Computed values

Task: estimate the r2SCAN ΔSCF on r2SCAN+rVV10 geometries result for a surface Zn atom (bonded to 4 O; 1.3 Å below the adsorbate-free surface's top heavy atom) beside intact adsorbed HCOOH on hydroxylated wurtzite ZnO(0001) with a bridging OH density of 5.6 × 10¹⁴ cm⁻² (at a coverage of 0.92/nm²) (remark: the slab has an unscreened polarization field; the slab's own field lowers the top's lines by roughly 0.2 eV against the substrate's; at best metastable, as a reacted form is lower; a bond of the surface opens).
Answer: core-level Zn 2p3/2 binding-energy shift (relative to the substrate's own line) 0.71 eV and initial-state part of the Zn 2p3/2 shift (relative to the substrate's own line) 0.49 eV